{"formula": "Pb2SnSe2Te", "sg": "P-3m1", "case": "neutral V_Se, 24-atom supercell, referenced to the pure elements", "xc": "PET-MAD-S 1.6 (machine-learned potential)", "defect formation enthalpy ΔH_f [eV]": 2.3}
{"formula": "KNaPb2Br6", "sg": "R3", "case": "neutral V_Pb (site 2 of 2), 30-atom supercell, referenced to the pure elements", "xc": "SevenNet-l3i5 (machine-learned potential)", "defect formation enthalpy ΔH_f [eV]": 2.4}
{"formula": "In2Ga3AlAs6", "sg": "Pmm2", "case": "neutral In_Al, 48-atom supercell, referenced to the pure elements", "xc": "PET-MAD-S 1.6 (machine-learned potential)", "defect formation enthalpy ΔH_f [eV]": 0.5}
{"formula": "MgZr4N5", "sg": "I4/m", "case": "neutral Zr vacancy, 30-atom cell, from the pure elements", "xc": "PET-OMat-S (machine-learned potential)", "defect formation enthalpy ΔH_f [eV]": 3.6}